Calculated properties

| Compound | Space group | System | Functional | Surface energy σ [J/m2] |
|---|---|---|---|---|
| Co2PdSi2 | P4/mbm | (100) surface, 13.2 Å film | PET-OMat-S (machine-learned potential) | 2.04 |